Relaxed structures from a DFT study of these cases:
- Mo(CO)6 adsorbed on a full inhibitor layer of butanal (bound by butanal → C4H7O* + ½ H2; 5.6 per nm²) on bare TiN(100)
- the reaction Mo(CO)6 → Mo(CO)5* + CO* at a full inhibitor layer of butanal (bound by butanal → C4H7O* + ½ H2; 5.6 per nm²) on bare TiN(100)
- the reaction [C4H7O]* + Mo(CO)6 → [C4H7O]Mo(CO)5* + CO at a full inhibitor layer of butanal (bound by butanal → C4H7O* + ½ H2; 5.6 per nm²) on bare TiN(100)
- Mo(CO)6 adsorbed on a full inhibitor layer of butanal (bound by butanal → C4H7O* + ½ H2; 5.6 per nm²), less one molecule per cell, on bare TiN(100)
- the reaction Mo(CO)6 → Mo(CO)5* + CO* at a full inhibitor layer of butanal (bound by butanal → C4H7O* + ½ H2; 5.6 per nm²), less one molecule per cell, on bare TiN(100)
- the reaction [C4H7O]* + Mo(CO)6 → [C4H7O]Mo(CO)5* + CO at a full inhibitor layer of butanal (bound by butanal → C4H7O* + ½ H2; 5.6 per nm²), less one molecule per cell, on bare TiN(100)

They can include metastable forms and reference structures, such as a clean host or a free molecule. Learned potentials proposed many of the starting structures, and made any amorphous part.

A slab (C42H63MoN80O15Ti80), relaxed in r2SCAN+rVV10 with the first 80 atoms held:
281
Lattice="13.3585 0 0 0 13.3585 0 0 0 30" pbc="T T F"
N 0 0 6
N 6.679 0 6
Ti 4.676 0.668 6
Ti 11.355 0.668 6
N 2.672 1.336 6
N 9.351 1.336 6
Ti 0.668 2.004 6
Ti 7.347 2.004 6
N 5.343 2.672 6
N 12.023 2.672 6
Ti 3.34 3.34 6
Ti 10.019 3.34 6
N 1.336 4.008 6
N 8.015 4.008 6
Ti 6.011 4.676 6
Ti 12.691 4.676 6
N 4.008 5.343 6
N 10.687 5.343 6
Ti 2.004 6.011 6
Ti 8.683 6.011 6
N 0 6.679 6
N 6.679 6.679 6
Ti 4.676 7.347 6
Ti 11.355 7.347 6
N 2.672 8.015 6
N 9.351 8.015 6
Ti 0.668 8.683 6
Ti 7.347 8.683 6
N 5.343 9.351 6
N 12.023 9.351 6
Ti 3.34 10.019 6
Ti 10.019 10.019 6
N 1.336 10.687 6
N 8.015 10.687 6
Ti 6.011 11.355 6
Ti 12.691 11.355 6
N 4.008 12.023 6
N 10.687 12.023 6
Ti 2.004 12.691 6
Ti 8.683 12.691 6
Ti 0 0 8.112
Ti 6.679 0 8.112
N 4.676 0.668 8.112
N 11.355 0.668 8.112
Ti 2.672 1.336 8.112
Ti 9.351 1.336 8.112
N 0.668 2.004 8.112
N 7.347 2.004 8.112
Ti 5.343 2.672 8.112
Ti 12.023 2.672 8.112
N 3.34 3.34 8.112
N 10.019 3.34 8.112
Ti 1.336 4.008 8.112
Ti 8.015 4.008 8.112
N 6.011 4.676 8.112
N 12.691 4.676 8.112
Ti 4.008 5.343 8.112
Ti 10.687 5.343 8.112
N 2.004 6.011 8.112
N 8.683 6.011 8.112
Ti 0 6.679 8.112
Ti 6.679 6.679 8.112
N 4.676 7.347 8.112
N 11.355 7.347 8.112
Ti 2.672 8.015 8.112
Ti 9.351 8.015 8.112
N 0.668 8.683 8.112
N 7.347 8.683 8.112
Ti 5.343 9.351 8.112
Ti 12.023 9.351 8.112
N 3.34 10.019 8.112
N 10.019 10.019 8.112
Ti 1.336 10.687 8.112
Ti 8.015 10.687 8.112
N 6.011 11.355 8.112
N 12.691 11.355 8.112
Ti 4.008 12.023 8.112
Ti 10.687 12.023 8.112
N 2.004 12.691 8.112
N 8.683 12.691 8.112
Ti 4.672 0.647 10.218
Ti 11.361 0.671 10.224
N 2.674 1.336 10.225
Ti 0.66 1.969 10.207
Ti 7.352 2.024 10.216
N 5.344 2.666 10.243
N 12.02 2.676 10.227
Ti 3.36 3.355 10.196
Ti 10.006 3.353 10.22
N 1.33 4.007 10.233
Ti 6.015 4.674 10.237
Ti 12.662 4.696 10.216
Ti 2.032 6.026 10.231
Ti 8.709 6.004 10.233
N 0.003 6.681 10.242
Ti 4.671 7.346 10.233
Ti 11.342 7.356 10.235
Ti 0.651 8.681 10.232
Ti 7.351 8.704 10.235
Ti 3.367 10.021 10.232
Ti 10.028 9.998 10.225
N 1.338 10.679 10.237
Ti 6.002 11.333 10.219
Ti 12.685 11.363 10.227
N 10.682 12.019 10.239
Ti 2 12.682 10.217
Ti 8.678 12.673 10.223
N 6.68 13.356 10.236
N 9.351 1.334 10.251
N 8.012 4.012 10.268
N 4.016 5.345 10.261
N 10.69 5.349 10.268
N 6.69 6.683 10.269
N 2.671 8.024 10.257
N 9.346 8.013 10.274
N 5.347 9.342 10.276
N 12.024 9.352 10.27
N 8.018 10.687 10.269
N 4.007 12.021 10.263
N 13.357 13.352 10.264
Ti 6.673 0.004 12.211
Ti 2.667 1.328 12.204
Ti 12.045 2.668 12.213
Ti 1.347 4.007 12.207
Ti 0.019 6.673 12.245
Ti 1.324 10.694 12.216
Ti 10.694 12.039 12.224
N 4.675 0.676 12.326
N 11.345 0.677 12.334
Ti 9.335 1.336 12.313
N 0.678 2.013 12.315
N 7.324 1.979 12.293
Ti 5.324 2.668 12.294
N 3.312 3.316 12.255
N 10.046 3.34 12.282
N 6.036 4.671 12.332
N 12.716 4.666 12.332
N 8.679 5.99 12.293
Ti 6.677 6.67 12.299
N 4.681 7.316 12.304
N 11.367 7.348 12.325
Ti 2.681 8.002 12.332
N 0.68 8.688 12.344
N 7.328 8.693 12.296
N 3.322 10.039 12.29
N 10.032 10.035 12.313
N 6.002 11.367 12.322
N 12.694 11.37 12.33
N 1.999 12.692 12.304
N 8.685 12.709 12.324
Ti 8.009 3.994 12.443
Ti 3.994 5.327 12.434
N 2.004 6.001 12.36
Ti 13.351 0.021 12.53
Ti 10.695 5.334 12.546
Ti 9.37 8.023 12.476
Ti 5.348 9.355 12.468
Ti 8.016 10.697 12.521
Ti 4.004 12.045 12.528
Ti 12.036 9.348 12.553
O 4.075 4.93 14.321
O 9.099 8 14.319
O 0.038 0.182 14.381
O 8.173 3.611 14.357
O 10.701 5.369 14.376
O 5.009 9.198 14.353
O 12.025 9.398 14.4
O 7.95 10.809 14.36
O 3.865 12.155 14.391
H 0.148 7.235 14.538
H 12.403 2.637 14.649
C 9.077 2.732 14.733
H 3.558 6.936 14.733
H 7.913 0.968 14.805
C 4.839 3.952 14.78
C 3.796 9.041 14.827
C 8.915 1.384 14.869
H 3.395 2.419 14.861
H 10.065 3.156 14.947
H 7.78 5.75 14.876
C 3.07 7.887 14.909
H 1.873 12.126 14.905
H 10.949 0.702 15.042
C 4.448 2.672 15.002
H 5.87 4.222 15.02
H 1.236 5.892 15.044
C 7.986 7.844 15.016
H 10.572 10.647 15.138
H 6.449 12.015 15.083
C 7.324 6.681 15.205
H 3.333 9.955 15.204
C 0.773 6.833 15.35
C 2.892 12.159 15.304
C 0.192 1.034 15.389
H 11.259 7.035 15.427
C 11.456 10.06 15.407
C 7.326 11.42 15.362
H 9.73 12.85 15.403
C 9.984 0.549 15.528
H 5.197 0.722 15.49
C 13.028 2.266 15.466
C 10.821 6.041 15.521
H 7.602 8.761 15.466
H 5.289 6.23 15.741
H 6.32 2.056 15.804
C 1.824 7.86 15.756
H 1.371 8.857 15.796
C 5.269 1.753 15.853
H 0.787 0.641 16.211
H 0.079 6.625 16.166
C 6.202 6.613 16.199
H 0.281 4.096 16.37
H 5.968 7.626 16.538
C 7.705 11.301 16.641
C 3.091 12.176 16.629
C 13.128 3.167 16.652
C 10.42 5.571 16.708
C 11.89 10.014 16.674
H 9.931 4.6 16.757
H 2.128 7.627 16.787
H 12.117 3.492 16.924
H 12.742 9.382 16.914
H 8.539 10.643 16.869
C 10.127 0.872 17.017
H 4.11 12.211 17.007
O 2.703 4.726 17.084
H 6.911 4.742 17.057
H 1.022 11.984 17.087
H 10.356 1.931 17.152
C 4.787 1.825 17.307
H 10.524 11.485 17.345
H 3.733 1.547 17.377
C 6.573 5.728 17.391
H 6.333 12.741 17.358
H 10.934 0.295 17.472
H 9.201 0.659 17.555
C 1.977 12.058 17.619
H 1.483 2.28 17.657
H 4.898 2.843 17.688
H 11.11 7.274 17.764
C 11.247 10.789 17.777
C 7.01 11.985 17.767
C 0.445 2.549 17.865
H 2.174 9.922 17.937
H 5.355 1.155 17.956
H 7.385 6.173 17.971
C 10.627 6.316 17.982
C 2.643 5.2 18.12
H 5.719 5.576 18.057
H 5.457 10.513 18.072
H 13.279 1.646 18.189
H 1.922 12.958 18.247
H 12.003 11.406 18.28
H 9.66 6.559 18.442
H 9.76 9.32 18.367
H 7.739 12.524 18.384
C 2.143 10.839 18.53
H 12.463 5.335 18.6
H 0.442 3.251 18.698
C 6.231 11.014 18.653
O 4.716 8.234 18.792
C 10.547 9.922 18.827
C 11.461 5.526 18.993
O 0.234 8.014 19.05
H 6.889 10.241 19.057
H 3.074 10.899 19.098
H 11.004 4.556 19.208
C 3.972 7.475 19.206
H 1.315 10.76 19.238
H 11.248 9.236 19.306
C 1.09 7.331 19.375
H 5.759 11.53 19.493
H 10.095 10.542 19.604
H 11.56 6.067 19.937
Mo 2.636 6.119 19.961
C 4.184 4.888 20.531
O 5.043 4.203 20.839
C 1.285 4.796 20.774
O 0.538 4.085 21.263
C 2.724 7.098 21.763
O 2.787 7.656 22.757

A slab (C42H63MoN80O15Ti80), relaxed in r2SCAN+rVV10 with the first 80 atoms held:
281
Lattice="13.3585 0 0 0 13.3585 0 0 0 30" pbc="T T F"
N 0 0 6
N 6.679 0 6
Ti 4.676 0.668 6
Ti 11.355 0.668 6
N 2.672 1.336 6
N 9.351 1.336 6
Ti 0.668 2.004 6
Ti 7.347 2.004 6
N 5.343 2.672 6
N 12.023 2.672 6
Ti 3.34 3.34 6
Ti 10.019 3.34 6
N 1.336 4.008 6
N 8.015 4.008 6
Ti 6.011 4.676 6
Ti 12.691 4.676 6
N 4.008 5.343 6
N 10.687 5.343 6
Ti 2.004 6.011 6
Ti 8.683 6.011 6
N 0 6.679 6
N 6.679 6.679 6
Ti 4.676 7.347 6
Ti 11.355 7.347 6
N 2.672 8.015 6
N 9.351 8.015 6
Ti 0.668 8.683 6
Ti 7.347 8.683 6
N 5.343 9.351 6
N 12.023 9.351 6
Ti 3.34 10.019 6
Ti 10.019 10.019 6
N 1.336 10.687 6
N 8.015 10.687 6
Ti 6.011 11.355 6
Ti 12.691 11.355 6
N 4.008 12.023 6
N 10.687 12.023 6
Ti 2.004 12.691 6
Ti 8.683 12.691 6
Ti 0 0 8.112
Ti 6.679 0 8.112
N 4.676 0.668 8.112
N 11.355 0.668 8.112
Ti 2.672 1.336 8.112
Ti 9.351 1.336 8.112
N 0.668 2.004 8.112
N 7.347 2.004 8.112
Ti 5.343 2.672 8.112
Ti 12.023 2.672 8.112
N 3.34 3.34 8.112
N 10.019 3.34 8.112
Ti 1.336 4.008 8.112
Ti 8.015 4.008 8.112
N 6.011 4.676 8.112
N 12.691 4.676 8.112
Ti 4.008 5.343 8.112
Ti 10.687 5.343 8.112
N 2.004 6.011 8.112
N 8.683 6.011 8.112
Ti 0 6.679 8.112
Ti 6.679 6.679 8.112
N 4.676 7.347 8.112
N 11.355 7.347 8.112
Ti 2.672 8.015 8.112
Ti 9.351 8.015 8.112
N 0.668 8.683 8.112
N 7.347 8.683 8.112
Ti 5.343 9.351 8.112
Ti 12.023 9.351 8.112
N 3.34 10.019 8.112
N 10.019 10.019 8.112
Ti 1.336 10.687 8.112
Ti 8.015 10.687 8.112
N 6.011 11.355 8.112
N 12.691 11.355 8.112
Ti 4.008 12.023 8.112
Ti 10.687 12.023 8.112
N 2.004 12.691 8.112
N 8.683 12.691 8.112
Ti 4.671 0.647 10.217
Ti 11.363 0.671 10.223
N 2.674 1.335 10.225
N 9.352 1.334 10.246
Ti 0.661 1.97 10.209
Ti 7.352 2.026 10.214
N 5.344 2.666 10.242
N 12.021 2.677 10.228
Ti 3.36 3.355 10.195
Ti 10.007 3.354 10.219
N 1.33 4.007 10.234
Ti 6.017 4.676 10.242
Ti 12.662 4.697 10.217
Ti 2.032 6.026 10.233
Ti 8.706 6.002 10.237
N 0.002 6.681 10.242
Ti 4.675 7.343 10.235
Ti 11.343 7.359 10.236
Ti 0.652 8.681 10.233
Ti 7.35 8.705 10.242
Ti 3.366 10.02 10.229
Ti 10.022 10 10.225
N 1.338 10.68 10.236
Ti 6.003 11.331 10.217
Ti 12.684 11.361 10.228
N 10.683 12.02 10.237
Ti 2 12.682 10.218
Ti 8.677 12.672 10.218
N 6.679 13.356 10.233
N 8.013 4.012 10.27
N 4.016 5.344 10.262
N 10.69 5.351 10.27
N 6.691 6.683 10.273
N 2.672 8.023 10.257
N 9.344 8.013 10.273
N 5.346 9.341 10.276
N 12.023 9.353 10.272
N 8.016 10.688 10.269
N 4.007 12.021 10.261
N -0.001 13.352 10.266
Ti 6.671 0.004 12.207
Ti 2.669 1.327 12.205
Ti 12.044 2.668 12.214
Ti 1.346 4.007 12.208
Ti 0.018 6.677 12.246
Ti 1.328 10.693 12.214
Ti 10.69 12.038 12.22
N 4.675 0.675 12.321
N 11.346 0.676 12.338
Ti 9.34 1.332 12.304
N 0.678 2.014 12.32
N 7.323 1.979 12.288
Ti 5.325 2.671 12.295
N 3.311 3.314 12.251
N 10.049 3.339 12.281
N 6.037 4.67 12.336
N 12.715 4.667 12.333
N 8.682 5.985 12.292
Ti 6.678 6.662 12.317
N 4.68 7.314 12.309
N 11.367 7.357 12.336
Ti 2.68 8 12.331
N 0.684 8.689 12.338
N 7.325 8.702 12.299
N 3.321 10.039 12.284
N 10.022 10.037 12.303
N 6.001 11.366 12.313
N 12.692 11.367 12.334
N 2.003 12.691 12.311
N 8.686 12.709 12.311
Ti 8.018 3.985 12.448
Ti 3.99 5.326 12.436
N 2.003 6 12.362
Ti 13.352 0.024 12.526
Ti 9.373 8.03 12.461
Ti 5.347 9.356 12.463
Ti 4.005 12.042 12.531
Ti 10.696 5.332 12.555
Ti 12.03 9.357 12.554
Ti 8.011 10.714 12.555
O 4.052 4.902 14.326
O 9.094 7.966 14.31
O 0.047 0.163 14.39
O 8.205 3.568 14.361
O 10.707 5.354 14.387
O 4.984 9.206 14.352
O 12.054 9.461 14.395
O 7.952 10.852 14.37
O 3.925 12.13 14.386
H 0.12 7.23 14.532
H 7.89 0.929 14.735
H 12.408 2.62 14.689
C 9.091 2.666 14.727
C 8.9 1.317 14.826
C 4.85 3.937 14.753
H 3.549 6.943 14.751
C 3.763 9.051 14.81
H 3.462 2.348 14.871
H 7.802 5.678 14.881
C 7.948 7.786 14.936
C 3.049 7.892 14.91
C 4.508 2.642 14.97
H 10.084 3.066 14.963
H 5.882 4.227 14.966
H 1.215 5.891 15.038
C 7.306 6.61 15.136
H 12.248 11.39 15.084
H 2.026 12.355 15.136
H 10.924 0.691 15.18
H 3.283 9.97 15.154
H 9.739 12.746 15.17
C 0.75 6.832 15.343
H 7.505 8.694 15.341
H 5.367 0.714 15.359
C 0.185 1.001 15.411
H 11.188 7.038 15.445
C 12.17 10.342 15.39
C 3.082 12.261 15.411
C 9.912 0.422 15.489
C 13.02 2.231 15.507
C 10.793 6.026 15.536
H 6.449 2.092 15.615
C 7.4 11.031 15.57
H 6.338 11.282 15.552
C 5.423 1.739 15.741
H 5.264 6.161 15.684
C 1.797 7.864 15.747
H 1.34 8.858 15.794
C 6.172 6.575 16.121
H 0.771 0.598 16.237
H 0.058 6.621 16.161
H 0.22 4.067 16.428
H 5.925 7.602 16.405
H 9.133 10.553 16.615
C 13.116 3.112 16.71
C 10.404 5.535 16.719
C 12.226 9.993 16.681
C 8.087 10.845 16.704
C 3.469 12.25 16.693
H 9.963 4.542 16.76
H 2.101 7.629 16.777
H 12.16 8.938 16.933
H 4.531 12.147 16.908
C 9.811 0.503 17.013
H 12.1 3.387 17.019
O 2.729 4.731 17.098
H 6.879 4.754 17.078
C 5.075 1.752 17.233
H 8.798 0.266 17.347
H 4.025 1.495 17.388
H 10.053 1.514 17.352
C 6.55 5.759 17.358
H 12.431 11.984 17.393
H 1.507 12.426 17.494
H 10.498 13.164 17.494
H 1.537 2.274 17.639
H 5.246 2.747 17.651
H 5.684 1.033 17.787
H 10.946 7.284 17.799
C 12.408 10.965 17.798
C 0.499 2.507 17.892
H 7.371 6.231 17.902
C 2.536 12.329 17.854
H 5.702 5.654 18.039
C 10.565 6.278 18.004
H 6.421 11.13 17.995
C 2.703 5.308 18.083
C 7.487 10.892 18.068
H 0.02 1.584 18.229
H 7.222 8.746 18.236
H 2.374 10.2 18.22
H 0.026 10.796 18.266
O 4.624 8.507 18.391
H 2.746 13.228 18.449
H 9.589 6.414 18.486
H 10.35 11.078 18.491
H 12.496 5.449 18.558
H 0.505 3.202 18.732
H 7.947 11.691 18.665
C 7.677 9.56 18.8
C 2.644 11.107 18.767
C 3.97 7.737 18.92
H 8.739 9.332 18.914
C 11.34 10.848 18.885
C 11.495 5.556 18.984
O 0.216 8.146 19.022
H 3.667 10.983 19.128
H 11.125 4.552 19.206
C 1.119 7.503 19.297
H 11.313 9.833 19.286
H 1.986 11.198 19.634
H 11.543 11.532 19.712
Mo 2.741 6.374 19.845
H 7.227 9.585 19.795
H 11.578 6.099 19.928
C 4.352 5.248 20.459
O 5.235 4.618 20.81
C 1.462 5.046 20.754
O 0.742 4.323 21.265
C 2.87 7.459 21.582
O 2.951 8.07 22.544

A slab (C42H63MoN80O15Ti80), relaxed in r2SCAN+rVV10 with the first 80 atoms held:
281
Lattice="13.3585 0 0 0 13.3585 0 0 0 30" pbc="T T F"
N 0 0 6
N 6.679 0 6
Ti 4.676 0.668 6
Ti 11.355 0.668 6
N 2.672 1.336 6
N 9.351 1.336 6
Ti 0.668 2.004 6
Ti 7.347 2.004 6
N 5.343 2.672 6
N 12.023 2.672 6
Ti 3.34 3.34 6
Ti 10.019 3.34 6
N 1.336 4.008 6
N 8.015 4.008 6
Ti 6.011 4.676 6
Ti 12.691 4.676 6
N 4.008 5.343 6
N 10.687 5.343 6
Ti 2.004 6.011 6
Ti 8.683 6.011 6
N 0 6.679 6
N 6.679 6.679 6
Ti 4.676 7.347 6
Ti 11.355 7.347 6
N 2.672 8.015 6
N 9.351 8.015 6
Ti 0.668 8.683 6
Ti 7.347 8.683 6
N 5.343 9.351 6
N 12.023 9.351 6
Ti 3.34 10.019 6
Ti 10.019 10.019 6
N 1.336 10.687 6
N 8.015 10.687 6
Ti 6.011 11.355 6
Ti 12.691 11.355 6
N 4.008 12.023 6
N 10.687 12.023 6
Ti 2.004 12.691 6
Ti 8.683 12.691 6
Ti 0 0 8.112
Ti 6.679 0 8.112
N 4.676 0.668 8.112
N 11.355 0.668 8.112
Ti 2.672 1.336 8.112
Ti 9.351 1.336 8.112
N 0.668 2.004 8.112
N 7.347 2.004 8.112
Ti 5.343 2.672 8.112
Ti 12.023 2.672 8.112
N 3.34 3.34 8.112
N 10.019 3.34 8.112
Ti 1.336 4.008 8.112
Ti 8.015 4.008 8.112
N 6.011 4.676 8.112
N 12.691 4.676 8.112
Ti 4.008 5.343 8.112
Ti 10.687 5.343 8.112
N 2.004 6.011 8.112
N 8.683 6.011 8.112
Ti 0 6.679 8.112
Ti 6.679 6.679 8.112
N 4.676 7.347 8.112
N 11.355 7.347 8.112
Ti 2.672 8.015 8.112
Ti 9.351 8.015 8.112
N 0.668 8.683 8.112
N 7.347 8.683 8.112
Ti 5.343 9.351 8.112
Ti 12.023 9.351 8.112
N 3.34 10.019 8.112
N 10.019 10.019 8.112
Ti 1.336 10.687 8.112
Ti 8.015 10.687 8.112
N 6.011 11.355 8.112
N 12.691 11.355 8.112
Ti 4.008 12.023 8.112
Ti 10.687 12.023 8.112
N 2.004 12.691 8.112
N 8.683 12.691 8.112
N 6.675 0.001 10.242
Ti 4.648 0.655 10.224
Ti 11.36 0.669 10.248
N 9.353 1.334 10.245
Ti 0.69 1.982 10.209
Ti 7.361 2.022 10.22
N 5.345 2.663 10.247
N 12.024 2.674 10.228
Ti 3.341 3.345 10.23
Ti 9.999 3.361 10.207
N 1.332 4.009 10.243
Ti 6.012 4.671 10.231
Ti 12.677 4.69 10.215
Ti 2.036 6.007 10.242
Ti 8.707 6 10.228
N 0.005 6.68 10.244
Ti 4.662 7.349 10.232
Ti 11.337 7.363 10.227
Ti 0.657 8.682 10.229
Ti 7.355 8.708 10.228
Ti 3.366 10.026 10.229
Ti 10.027 9.997 10.224
N 1.339 10.687 10.239
Ti 5.998 11.335 10.221
Ti 12.683 11.35 10.231
N 10.684 12.018 10.239
Ti 2.009 12.701 10.241
Ti 8.679 12.669 10.215
N 0 13.35 10.207
N 2.673 1.337 10.266
N 8.011 4.012 10.271
N 4.015 5.34 10.273
N 10.692 5.352 10.262
N 6.685 6.684 10.261
N 2.668 8.02 10.257
N 9.343 8.012 10.273
N 5.347 9.343 10.276
N 12.024 9.348 10.262
N 8.016 10.688 10.267
N 4.01 12.025 10.264
Ti 6.685 0.002 12.212
N 0.64 2.003 12.249
Ti 12.03 2.679 12.203
Ti 0.012 6.679 12.229
Ti 1.326 10.685 12.218
Ti 10.687 12.029 12.225
Ti 13.327 0.008 12.3
N 4.678 0.676 12.332
Ti 9.375 1.327 12.309
N 7.337 1.976 12.313
Ti 5.359 2.677 12.286
N 3.335 3.338 12.275
N 10.051 3.347 12.259
Ti 1.33 3.995 12.299
N 6.049 4.668 12.315
N 12.699 4.676 12.312
N 8.672 5.991 12.29
Ti 6.672 6.673 12.263
N 4.678 7.322 12.298
N 11.367 7.352 12.306
Ti 2.678 7.994 12.332
N 0.673 8.685 12.346
N 7.325 8.691 12.303
N 3.322 10.046 12.268
N 10.028 10.027 12.304
N 12.684 11.342 12.322
N 6.013 11.363 12.315
N 2.015 12.683 12.324
N 8.688 12.713 12.315
N 11.34 0.677 12.371
Ti 2.643 1.323 12.423
N 2.001 6.002 12.398
Ti 8.022 3.992 12.462
Ti 4.011 5.323 12.48
Ti 10.702 5.353 12.528
Ti 9.356 8.014 12.488
Ti 5.348 9.359 12.469
Ti 8.015 10.694 12.507
Ti 12.031 9.354 12.576
Ti 4 12.051 12.585
O 2.354 1.647 14.345
H 4.377 2.402 14.321
O 10.707 5.448 14.344
O 9.098 7.981 14.322
O 4.93 9.224 14.346
O 8.021 10.875 14.342
O 8.283 3.605 14.372
O 4.306 5.089 14.365
O 11.974 9.4 14.409
O 3.988 12.096 14.416
C 0.145 13.141 14.455
H 13.234 2.746 14.682
C 9.287 2.847 14.74
C 3.682 9.118 14.736
C 1.996 2.842 14.771
C 0.749 3.378 14.849
H 3.398 7.013 14.8
C 9.319 1.495 14.93
C 5.125 2.912 14.929
H 10.23 3.384 14.895
H 7.37 6.024 14.944
C 2.925 7.989 14.858
H 8.414 0.898 14.954
H 11.448 1.314 14.964
H 13.163 5.283 14.958
H 3.197 10.066 14.983
H 2.81 3.481 15.114
C 5.062 4.257 15.062
H 0.846 7.451 15.102
C 8.066 8.007 15.15
H 6.41 11.841 15.169
H 10.605 13.164 15.239
H 6.587 1.405 15.308
H 10.19 9.889 15.282
C 7.456 11.566 15.331
C 7.188 7.012 15.371
C 10.583 0.877 15.473
C 0.537 4.699 15.524
H 1.479 5.256 15.498
H 1.213 9.112 15.473
C 11.242 9.693 15.49
C 10.77 5.949 15.577
C 1.603 8.092 15.569
O 0.294 12.895 15.554
H 11.569 6.677 15.738
H 7.94 8.952 15.682
C 3.685 12.402 15.682
H 5.669 4.74 15.825
H 2.998 13.24 15.792
C 5.865 2.01 15.87
H 5.151 6.81 15.975
H 5.144 1.284 16.268
H 9.107 4.942 16.342
C 6.089 7.202 16.374
H 5.925 8.275 16.508
C 8.102 11.868 16.466
C 9.932 5.613 16.562
H 4.877 10.927 16.571
H 9.135 11.547 16.563
H 7.31 3.421 16.666
C 11.742 9.728 16.731
C 4.182 11.748 16.743
H 12.798 9.523 16.87
C 10.775 1.062 16.984
C 6.567 2.707 17.025
H 12.529 3.921 17.024
C 0.055 4.561 16.968
C 1.747 7.727 17.047
H 11.752 0.574 17.222
H 10.793 2.121 17.244
H 2.146 6.717 17.166
H 13.14 5.529 17.389
H 6.464 12.871 17.36
H 2.441 8.414 17.534
H 9.992 0.568 17.556
O 2.127 1.828 17.619
H 5.847 3.244 17.647
H 0.838 4.128 17.592
H 6.64 5.509 17.64
H 0.789 7.776 17.571
C 7.463 12.528 17.638
H 7.077 1.982 17.658
C 6.373 6.563 17.735
H 9.881 9.848 17.762
H 8.026 0.064 17.929
C 10.047 6.15 17.948
C 10.934 10.086 17.942
C 1.144 1.464 18.083
H 11.071 6.497 18.117
H 9.406 7.034 18.064
H 10.968 11.175 18.105
H 7.207 7.065 18.23
O 0.632 11.253 18.158
C 3.868 12.101 18.162
H 2.984 12.741 18.195
H 5.5 6.631 18.388
C 0.152 12.249 18.452
H 6.829 10.689 18.597
H 4.684 12.703 18.585
H 2.83 10.275 18.707
C 7.389 11.592 18.848
H 10.266 4.212 18.892
H 8.612 4.822 18.882
C 9.659 5.113 18.997
H 4.561 10.243 19.042
Mo 12.879 0.724 19.07
H 11.324 8.322 19.148
C 3.671 10.876 19.05
C 11.407 9.405 19.223
H 8.389 11.286 19.164
H 12.451 9.643 19.432
H 6.904 12.076 19.698
C 12.528 2.608 19.802
H 9.796 5.493 20.011
H 10.812 9.73 20.079
H 3.478 11.168 20.084
C 11.313 13.273 20.125
O 12.461 3.645 20.28
C 0.679 0.463 20.606
O 10.469 12.801 20.734
O 1.376 0.293 21.507
